Simulation summary

With r2SCAN, we obtain for a vacant zirconium site (Va$_{Zr}$) in ZrAl in #63 (remark: this method missed its lab check on diffusion in compounds; its lowest form is Al vacancy plus Al on Zr's site; uses lower magnetic states in which it wasn't relaxed) an effective formation energy at 300 °C and exact stoichiometry of 2.95 eV.
Calculations on Ru on Nb's site in Nb in Im-3m with optB86b-vdW on r2SCAN geometries (remark: not checked against measurements) yield a solution energy of Ru relative to bulk Ru of -0.98 eV.
With ωB97M-V//ωB97X-D3(BJ), we obtain for the gas-phase dissociation AlMe2(AsH3)⁺ → AlMe2⁺ + AsH3 (remark: not checked against measurements) an energy of dissociation at 0 K of 1.09 eV.
With r2SCAN+rVV10, we obtain for bis(ethylcyclopentadienyl)ruthenium adsorbed on a full inhibitor layer of acetylacetone (enol) (bound by Hacac + NH2* → C5H7O2* + NH3; 3.4 per nm²) on amorphous Si3N4 with 4.3 NH2 and 4.3 NH per nm² (1.16 nm² cell) (remark: not checked against measurements; one patch of a glass that a learned potential made; the slab has a lower form) a molecular adsorption energy (negative if bound) of -0.77 eV.